First-principles data

- 3C-SiC:OV⁰ [side: Ge, strain (%): (−1, −1, 0), ¹³C abundance: 6.4%, ²⁹Si abundance: 0.5%]: r2SCAN hyperfine tensors nuclear memories per centre 0.907